Simulation summary

Formula	Symmetry	Case	Theory	Remark	Result
cubic NaSrIn3P4	#215	Hg_Na defect, 1 in 4	DFT (PBE)	-	theoretical E_gap (HOMO-LUMO) 0.000 eV
phenacite-type Ge3N4	-	C_N defect (site 2 of 2), 12.5% C	PBE0	-	theoretical E_gap (HOMO-LUMO) 0.000 eV
monoclinic Zr2SSe3	#8	Se_S⁰ defect, 36-atom cell	GFN1-xTB (tight binding)	doubtful: it relaxed to a cell whose proportions differ from the given one's by over 8%	theoretical E_gap (HOMO-LUMO) 0.073 eV
Cd3S2Te	P3m1	Bi substituting for Te, under -3% of biaxial strain in the (0001) plane (on the ordered crystal's own axes), 1 in 4	r2SCAN meta-GGA	doubtful: the moment doesn't fit the electron count, so bands are partly filled on this k-mesh	theoretical E_gap (HOMO-LUMO) 0.000 eV
CdI2-type HfSe2	-	Ti_Hf defect, 1 in 9	DFT-LDA	-	theoretical E_gap (HOMO-LUMO) 0.095 eV
Ga5AlSb6	P3m1	Te substituting for Sb (site 6 of 6), 1 in 18	r2SCAN meta-GGA	-	theoretical E_gap (HOMO-LUMO) 0.000 eV
orthorhombic In3AsSb2	#44	Zn_In defect (next to 2 As and 2 Sb), 6.67% Zn	DFT (PBEsol)	-	theoretical E_gap (HOMO-LUMO) 0.000 eV
rhombohedral In3GaAs4	#160	Hg_In defect (site 3 of 3), 1 in 12	DFT-LDA	-	theoretical E_gap (HOMO-LUMO) 0.000 eV
In4AsN3	P-43m	neutral F interstitial, 32-atom cell	r²SCAN+rVV10	-	theoretical E_gap (HOMO-LUMO) 0.000 eV
hexagonal GeSiC2	#187	Vac_C⁰ defect (next to 3 Si), 36-atom cell	r²SCAN+rVV10	-	theoretical E_gap (HOMO-LUMO) 0.000 eV
trigonal GaAl2N3	#156	Vac_N⁰ defect (next to 4 Al), 24-atom cell	HSE06 hybrid DFT	-	theoretical E_gap (HOMO-LUMO) 0.000 eV
monoclinic SiGe5N8	#6	Vac_N⁰ defect (site 1 of 8), 28-atom cell	r2SCAN meta-GGA	-	theoretical E_gap (HOMO-LUMO) 0.398 eV
BiSbTe3	-	Si_Sb defect in a sheet, under +0.8% of biaxial strain in its plane, 14.3% Si	HSE06 hybrid DFT	-	theoretical E_gap (HOMO-LUMO) 0.445 eV; highest spin magnetic moment among all atomic sites 0.161 μB
trigonal In2PAs	#156	Ge_In defect (next to 1 As and 3 P), 25% Ge	AM05	-	theoretical E_gap (HOMO-LUMO) 0.000 eV
KHgSb	P63/mmc	Se substituting for Sb, 25% Se	WC	-	theoretical E_gap (HOMO-LUMO) 0.000 eV
triclinic In3GaP2As2	#1	-	RPBE	-	theoretical E_gap (HOMO-LUMO) 0.000 eV
Te	C2	Sb substituting for Te (site 2 of 2), under +1.5% of biaxial strain in the (11-20) plane, 1 in 24	PBE+D3(BJ)	-	theoretical E_gap (HOMO-LUMO) 0.000 eV
SnPbSTe	R3m	Cl substituting for Te, 25% Cl	r²SCAN+rVV10	-	theoretical E_gap (HOMO-LUMO) 0.000 eV
Cr2F3Cl3	-	Co_Cr defect in a sheet, 25% Co	HSE06 hybrid DFT	-	theoretical E_gap (HOMO-LUMO) 1.504 eV; M_tot per cell 13 μB; highest spin magnetic moment among all atomic sites 3.112 μB
cubic In4SbAs3	#215	Te_Sb defect, 1 in 4	PBE+D3	-	theoretical E_gap (HOMO-LUMO) 0.000 eV
trigonal Sn3Ge4Si5	#156	Ga_Sn defect (next to 3 Si and 1 Sn), 16.7% Ga	DFT (PBEsol)	-	theoretical E_gap (HOMO-LUMO) 0.000 eV
In5P2AsSb2	Cm	neutral In vacancy (next to 1 As and 3 Sb), 30-atom cell	HSE06+D3(BJ)-ATM	-	theoretical E_gap (HOMO-LUMO) 0.000 eV
rhombohedral Sb2Se2Te	#160	Bi_Te defect, 25% Bi	rev-vdW-DF2	-	theoretical E_gap (HOMO-LUMO) 0.000 eV
Sn2GeSeTe2	P3m1	Sb substituting for Te (next to 3 Ge and 3 Sn), 1 in 8	DFT (PBEsol)	-	theoretical E_gap (HOMO-LUMO) 0.000 eV
rhombohedral Pb5S3Se2	#166	Ag_Pb defect (next to 6 S), 5% Ag	DFT (PBE)	-	theoretical E_gap (HOMO-LUMO) 0.000 eV
trigonal Al2NP	#156	Ga_Al defect (3-fold site), under -0.5% of biaxial strain in the (0001) plane (on the ordered crystal's own axes), 1 in 18	HSE06+D3(BJ)	-	theoretical E_gap (HOMO-LUMO) 0.000 eV
NaCl-type SnS	-	Pb_Sn defect, 1 in 16	DFT (PBE)	-	theoretical E_gap (HOMO-LUMO) 0.090 eV
monoclinic AlB3N4	#6	Vac_N⁰ defect (site 3 of 4), 32-atom cell	HSE06@PBE	-	theoretical E_gap (HOMO-LUMO) 1.188 eV; M_tot per cell 1 μB; highest spin magnetic moment among all atomic sites 0.065 μB
GeSi3O8	C2	neutral Si vacancy (site 2 of 2), 24-atom cell	PBE0@PBE	-	theoretical E_gap (HOMO-LUMO) 3.188 eV; M_tot per cell 4 μB; highest spin magnetic moment among all atomic sites 0.567 μB
Ge3Si	P-4m2	neutral Ge-on-Si antisite, 32-atom cell	DFT (PBE)	-	theoretical E_gap (HOMO-LUMO) 0.172 eV
hexagonal In2GaAlO6	#187	Ga_i⁰ defect, 30-atom cell	r²SCAN+D3(BJ)	-	theoretical E_gap (HOMO-LUMO) 0.000 eV
orthorhombic In3GaP3Sb	#25	Sn_In defect (next to 2 P and 2 Sb), 8.33% Sn	DFT-LDA	-	theoretical E_gap (HOMO-LUMO) 0.000 eV